DFT results

r2SCAN meta-GGA run on Os2Al3 (I4/mmm) (remark: not checked against measurements) finished: ballistic conductance per cross-sectional area of the bulk crystal for [010] transport at 300 K = 0.534 ×10¹⁵ S/m²
r2SCAN meta-GGA run on HfN (Fm-3m) (remark: not checked against measurements) finished: ballistic conductance per cross-sectional area of the bulk crystal for [10-1] transport at 300 K = 1.15 ×10¹⁵ S/m²
r2SCAN meta-GGA run on Al3Zr (I4/mmm), D0₂₃ structure (remark: not checked against measurements) finished: ballistic conductance per cross-sectional area of the bulk crystal for [010] transport at 300 K = 0.435 ×10¹⁵ S/m²
r2SCAN meta-GGA run on Pt2Al3 (P-3m1) (remark: not checked against measurements) finished: ballistic conductance per cross-sectional area of the bulk crystal for [11-20] transport at 300 K = 0.484 ×10¹⁵ S/m²
PBEsol on rescaled r²SCAN geometries run on Nb3Al (Pm-3n) (remark: not checked against measurements) finished: ballistic conductance per cross-sectional area of the bulk crystal for [110] transport at 300 K = 0.994 ×10¹⁵ S/m²
r2SCAN meta-GGA run on Pd2Al3 (P-3m1) (remark: not checked against measurements) finished: ballistic conductance per cross-sectional area of the bulk crystal for [11-20] transport at 300 K = 0.538 ×10¹⁵ S/m²
PBEsol + non-self-consistent spin-orbit coupling on rescaled r²SCAN geometries run on OsSi (Pm-3m) (remark: not checked against measurements) finished: ballistic conductance per cross-sectional area of the bulk crystal for [011] transport at 300 K = 0.342 ×10¹⁵ S/m²